{"compound": "the reaction cyclo[CH(O)CHCH2CH2CHCH]* + O* → cyclo[CH(O)CHCHCH2CHCH]* + OH* on Rh(100)", "method": "rev-vdW-DF2", "C-H bond length in the transition state (breaking bond) [Å]": 1.33, "forming H-O bond distance at the TS [Å]": 1.21, "ν_imag of the transition state (magnitude, slab frozen) [1/cm]": 1259, "Bader charge on the adsorbate in the transition state (net) [e]": -1.07, "ΔZPE‡ (forward) [eV]": -0.18}